DFT results

According to r2SCAN meta-GGA, In substituting for Ge (site 1 of 3) in CaGe2O5 (P-1) (1 in 8) has a cell length a of 5.513 Å, a b-axis lattice constant of 5.588 Å, a unit-cell edge length c of 7.046 Å, a ⟨dNN⟩ (dopant site, 6-fold coordination) of 2.122 Å and a relative variation of the volume per atom of 4.528 %.
At the DFT (PBEsol) level, the (110) Cu3TlS2 surface (C2/m, #12) (10.9 Å slab) shows an electron affinity χ of 3.98 eV.
According to r2SCAN+SOC, a neutral N-on-Ga antisite in SrCuGaN (P4/nmm) (32-atom cell, from the pure elements) (remark: doubtful: it includes the strain energy of another functional's geometry) has a formation enthalpy of 1.82 eV.
At the HSE06 hybrid DFT level, the (001) ZrZn2F8 surface (C2/m, #12) (8.5 Å slab) shows a VBM depth below vacuum of 9.87 eV.
At the r2SCAN meta-GGA level, a neutral copper monovacancy (V_Cu) (site 2 of 2) in CuSr (Pnma, #62) (32-atom supercell, Cu-rich conditions) shows a formation enthalpy of 0.38 eV.
According to MVS, the (001) WTa2C3 surface (I4/mmm, #139) (13.2 Å slab) has an electronic density of states near the Fermi level (within about 0.2 eV) of 0.372 states/eV per atom.
At the r2SCAN+rVV10 level, Ba2YCu4O8 (Cmmm) shows an electronic density of states near the Fermi level (within about 0.4 eV) of 0.213 states/eV per atom.
According to DFT (PBEsol), a substitutional chromium impurity at the vanadium site (Cr_V) in WV2 (I4/mmm, #139) (1 of 18 replaced) has a substitution energy of -0.01 eV.